Calculated properties

[HSE06 ΔSCF on r2SCAN geometries] hexagonal gallium nitride, rhodium at the gallium position (RhGa), charge +2, atom: Ga with 4 N at 1.92 to 2.02 Å, 3.2 Å from the defect (remark: such values missed their lab check, which had only other elements): Ga 2p core-level shift (CLS) referenced to the ideal bulk crystal = 0.88 eV
[r2SCAN ΔSCF] amorphous Ga-Zn oxide (Ga:Zn = 5:1), Ga atom (neighbours O at 1.85, 1.86 and 1.88 Å; H at 1.55 Å; nearest metal Zn at 2.98 Å; 1.55 Å from the defect) at interstitial H (charge -1; as H on metal; nearest metals Ga at 1.5 Å, Zn at 2.0 Å, Ga at 3.0 Å, Ga at 3.3 Å and Ga at 3.3 Å) (remark: not checked against measurements; a learned potential made the glass; usually not the lowest form at this charge; includes a lasting rearrangement of the glass; without the cell's charged background, about 0.2 eV higher per unit of positive charge): ΔEB(Ga 2p) with respect to the pristine-film Ga average = -0.03 eV
[HSE06 ΔSCF on r2SCAN geometries] Ga-Zn-O in the amorphous phase (Ga:Zn at. ratio 2:1), Ga atom (neighbours O at 1.88, 1.90, 1.98 and 2.01 Å; H at 1.65 Å; nearest metal Ga at 2.95 Å; 1.65 Å from the defect) at an O vacancy holding two H (charge +2; as one H on metal and a hydroxyl; the missing O was bonded to 2 Ga and 1 Zn; nearest metals Zn at 1.7 Å, Ga at 1.8 Å, Ga at 3.1 Å, Ga at 3.3 Å and Ga at 3.3 Å) (remark: not checked against measurements; a learned potential made the glass; includes a lasting rearrangement of the glass; without the cell's charged background, about 0.2 eV higher per unit of positive charge): ΔEB(Ga 2p) with respect to the pristine-film Ga average = 0.01 eV
[r2SCAN ΔSCF] amorphous indium gallium zinc oxide with an atomic ratio of In:Ga:Zn = 2:3:1, Ga atom (neighbours O at 1.84, 1.86 and 1.93 Å; H at 1.58 Å; nearest metal In at 2.90 Å; 1.58 Å from the defect) at an O vacancy with one H 6.0 Å away (charge -1; as H on metal; the missing O was bonded to 1 In and 2 Ga; the metals nearest to the vacant site are In at 2.0 Å, Zn at 2.3 Å, Ga at 2.5 Å, Ga at 3.0 Å and In at 3.1 Å) (remark: not checked against measurements; a learned potential made the glass; it may ionize in a larger cell; metals trap two of the electrons, and in HSE06 such forms are almost never as stable as charge +1; without the cell's charged background, about 0.2 eV higher per unit of positive charge): ΔEB(Ga 2p) with respect to the pristine-film Ga average = 0.15 eV
[LAK ΔSCF on r2SCAN geometries] amorphous indium gallium zinc oxide with an atomic ratio of In:Ga:Zn = 10:1:1, Ga atom (neighbours O at 1.80, 1.87, 1.87 and 1.88 Å; nearest metal In at 3.09 Å; 2.67 Å from the defect) at interstitial H (charge +1; as a hydroxyl; nearest metals In at 2.6 Å, Ga at 2.7 Å, In at 2.7 Å, In at 3.3 Å and In at 3.4 Å) (remark: not checked against measurements; a learned potential made the glass; includes a lasting rearrangement of the glass; without the cell's charged background, about 0.2 eV higher per unit of positive charge): ΔEB(Ga 2p) with respect to the pristine-film Ga average = 0.37 eV
[LAK ΔSCF on r2SCAN geometries] amorphous In-Ga oxide (In:Ga = 1:2), Ga atom (neighbours O at 1.79, 1.85, 1.86 and 1.99 Å; nearest metal Ga at 2.84 Å; 2.8 Å from the defect) at an O vacancy (charge +2; the missing O was bonded to 3 Ga; nearest metals Ga at 1.8 Å, Ga at 2.1 Å, Ga at 2.8 Å, In at 3.1 Å and Ga at 3.5 Å) (remark: not checked against measurements; a learned potential made the glass; without the cell's charged background, about 0.2 eV higher per unit of positive charge): ΔEB(Ga 2p) with respect to the pristine-film Ga average = 0.00 eV
[LAK ΔSCF on r2SCAN geometries] In-Ga-O in the amorphous phase (In:Ga at. ratio 1:5), Ga atom (neighbours O at 1.87, 1.88, 1.89 and 2.05 Å; H at 1.74 Å; nearest metal In at 3.02 Å; 1.74 Å from the defect) at an O vacancy holding two H (charge 0; as two H on metals; the missing O was bonded to 1 In and 2 Ga; nearest metals Ga at 2.0 Å, In at 2.0 Å, Ga at 2.4 Å, Ga at 3.0 Å and Ga at 3.2 Å) (remark: not checked against measurements; a learned potential made the glass): ΔEB(Ga 2p) with respect to the pristine-film Ga average = -0.19 eV
[PBEsol ΔSCF on HSE06 geometries] amorphous Al2O3 on amorphous InGaZnO4, Ga atom (bonded to 3 O at 1.87 to 1.96 Å and 1 Zn at 2.45 Å; 1.5 Å from the defect's centre; 0.5 Å into the amorphous InGaZnO4 from the interface) at an O vacancy (charge 0; 0.2 Å into the amorphous InGaZnO4 from the interface) in a stack (remark: atoms' shifts narrowly missed their lab check; one small model of the interface): Ga 2p binding energy shift with respect to the same atom without the defect = -0.60 eV, Ga 2p chemical shift due to initial-state effects, relative to the same atom in the defect-free system = -0.01 eV, core-hole screening contribution to the Ga 2p shift with respect to the same atom in the absence of the defect = -0.59 eV
[HSE06 ΔSCF] amorphous In3GaZn2O8 capped with amorphous HfO2, Ga atom (bonded to 3 O at 1.85 to 1.97 Å and 1 Zn at 2.48 Å; 1.4 Å from the defect's centre; 1.1 Å into the amorphous In3GaZn2O8 from the interface) at an O vacancy (charge 0; 0.5 Å into the amorphous In3GaZn2O8 from the interface) in a stack (remark: atoms' shifts narrowly missed their lab check; one small model of the interface): Ga 2p binding energy shift with respect to the same atom without the defect = -0.29 eV
[PBEsol ΔSCF on r2SCAN geometries] zinc-blende GaAs (F-43m), N on As's site next to Se on As's site, charge +1, atom: Ga with 1 N at 2.03 Å, 2 As at 2.48 Å and 1 Se at 2.65 Å, 2.0 Å from the defect (remark: such values missed their lab check, which had only other elements; one k-point can split like atoms by about 0.3 eV): Ga 2p core-level shift (CLS) referenced to the ideal bulk crystal = 0.76 eV
[r2SCAN ΔSCF] In-Ga-O in the amorphous phase (In:Ga at. ratio 1:1), Ga atom (with a share of the trapped electrons; neighbours O at 1.87, 2.08 and 2.11 Å; nearest metal In at 2.96 Å; 3.32 Å from the defect) at an O vacancy holding one H (charge -1; as H on metal; the missing O was bonded to 3 In and 1 Ga; nearest metals Ga at 1.9 Å, In at 2.4 Å, In at 2.6 Å, In at 2.7 Å and In at 3.1 Å) (remark: not checked against measurements; a learned potential made the glass; it may ionize in a larger cell; metals trap two of the electrons, and in HSE06 such forms are almost never as stable as charge +1; includes a lasting rearrangement of the glass; without the cell's charged background, about 0.2 eV higher per unit of positive charge): ΔEB(Ga 2p) with respect to the pristine-film Ga average = -0.75 eV
[r2SCAN ΔSCF] amorphous In-Ga-Zn oxide (In:Ga:Zn = 3:2:1), Ga atom (with a share of the trapped electrons; neighbours O at 1.90 and 1.90 Å; nearest metal Zn at 2.55 Å; 2.42 Å from the defect) at an O vacancy holding one H (charge -1; as H on metal; the missing O was bonded to 2 In and 1 Ga; nearest metals In at 1.9 Å, In at 2.1 Å, Ga at 2.4 Å, Ga at 3.3 Å and Ga at 3.4 Å) (remark: not checked against measurements; a learned potential made the glass; it may ionize in a larger cell; metals trap two of the electrons, and in HSE06 such forms are almost never as stable as charge +1; without the cell's charged background, about 0.2 eV higher per unit of positive charge): ΔEB(Ga 2p) with respect to the pristine-film Ga average = -0.40 eV